Computed values

When an In atom (bonded to 5 O; 3.46 Å from the defect) at interstitial H (charge -1; as H on metal; nearest metals Zn at 1.7 Å, Zn at 1.8 Å, In at 2.1 Å, In at 3.1 Å and In at 3.3 Å) in amorphous In-Ga-Zn-O (In:Ga:Zn = 2:1:1) is calculated with r2SCAN (remark: such values missed their lab check, which had only other elements; a learned potential made the glass; usually not the lowest form at this charge), the indium-115 quadrupolar coupling C_Q is -149 MHz and the ηQ is 0.79. We ran transition-state theory with Eckart tunneling on ωB97M-V//ωB97X-D3(BJ) on the gas-phase ligand-exchange reaction MoO2I2 + SiH2Cl2 → MoO2ClI + SiH2ClI (remark: not checked against measurements) and found that its log₁₀[k∞(100 °C)/(cm³ molec⁻¹ s⁻¹)] is -30.3, its log₁₀[k∞(200 °C)/(cm³ molec⁻¹ s⁻¹)] is -27.1, its log₁₀[k∞(300 °C)/(cm³ molec⁻¹ s⁻¹)] is -25.0 and its log₁₀[k∞(400 °C)/(cm³ molec⁻¹ s⁻¹)] is -23.4.